mBEEF predicts that Hf2S3 [C2/m] has an average volume per atom of 20 A^3/atom.

r2SCAN gives Y3La3P2As4 [C2] (-1.5% [010] uniaxial strain) an average volume per atom of 26 A^3/atom.